Computed values

Hf3TiS8 in Cmmm by LDA (remark: doubtful) => DOS near E_F (about ±0.4 eV) 0.399 states/eV per atom
Ga4As3P in No. 8, -1% biaxial strain in the (001) plane by LDA => CBM effective mass 0.10 m_0 [measured: GaP0.25As0.75 (alloy, F-43m): electron mass = 0.15 m_e (5.7e+18 carriers per cm³, 300 K, n-type, reflectivity and Faraday rotation)]
In3Ge2 in No. 12 by LDA (remark: doubtful: it includes the strain energy of another functional's geometry) => formation energy 0.2 eV/atom
rhombohedral BiFeO3 in R3c by revPBE (remark: not the ground state) => calculated E_g 0.2 eV
Zr2SnSrO6 in No. 123 by PBEsol => a-axis lattice constant 4.121 Å, unit-cell edge length c 8.249 Å, calculated density 5.745 g/cm³, mean nearest-neighbor separation 2.229 Å
KLi6BiO6 in R-3m by revPBE+D3(BJ) => CBM effective mass 0.52 m_0
TiHfGeSi3 in No. 5, -1.2% biaxial strain in the (001) plane by PET-MAD-S 1.6 (machine-learned potential) => volume 15 Å³ per atom
antifluorite Na2S in Fm-3m, -0.5% biaxial strain in the (001) plane by GW (G₀W₀@PBE) => calculated E_g 4.2 eV
VTiSi4 in No. 38, -1.2% biaxial strain in the (010) plane by PBEsol (remark: doubtful: the k-mesh, or the interpolation on it, may be too coarse) => DOS near E_F (about ±0.2 eV) 0.512 states/eV per atom
GaCuSSe in No. 24 by PBEsol => volume 20 Å³ per atom
RuZrSi in No. 189, +3% biaxial strain in the (11-20) plane by LDA => DOS near E_F (about ±0.2 eV) 0.463 states/eV per atom
Ca3GeS in No. 62 by r2SCAN+SOC => calculated direct band gap 0.994 eV
Cd2AsBr in No. 156, +0.5% biaxial strain in the (0001) plane by PBEsol => out-of-plane strain normal to (0001) -0.428 %
SnHfS4 in No. 88 by LDA (remark: doubtful: it includes the strain energy of another functional's geometry) => E − E(R-3m) -191.2 meV/atom
Nb3SnPb2O9 in No. 164, -1% uniaxial strain along [11-20] by PBEsol => unit-cell edge length c 6.998 Å, calculated density 8.066 g/cm³, mean nearest-neighbor separation 2.180 Å, minimum distance from O to its nearest neighbors 2.015 Å, maximum distance from O to its first-shell neighbors 2.019 Å, average strain perpendicular to the loading direction 0.471 %
Rh2W2C in No. 166, -0.75% biaxial strain in the (0001) plane by PET-OMAD-S (machine-learned potential) => total energy per atom referenced to zero strain 2.454 meV/atom, mean biaxial stress (tension positive) -4.163 GPa
Nb2PbCaO6 in No. 123 by MACE-MPA-0 (machine-learned potential) => wavenumber of the lowest-lying optical phonon at the Brillouin zone centre (negative if imaginary) -110.3 cm⁻¹
PbCsI3 in No. 140 by rSCAN => CBM effective mass 0.19 m_0
Zn17La2 in No. 166, +2.25% uniaxial strain along [1-100] by PBE => calculated E_g 0.0 eV
Zr3CN in No. 161, -1% biaxial strain in the (10-10) plane by PBE => DOS near E_F (about ±0.2 eV) 0.771 states/eV per atom, total energy per atom referenced to zero strain 3.151 meV/atom, mean biaxial stress (tension positive) -3.416 GPa
SnPbCa2O6 in No. 87 by PBE => volume 14 Å³ per atom
SnMgK2O4 in No. 216 by MACE-MPA-0 (machine-learned potential) => wavenumber of the lowest-lying optical phonon at the Brillouin zone centre (negative if imaginary) -168.4 cm⁻¹
EuLiO2 in R-3m by PBE => formation energy -2.4 eV/atom
MoNiO3F2 in No. 63 by PBE+U => formation energy -2.1 eV/atom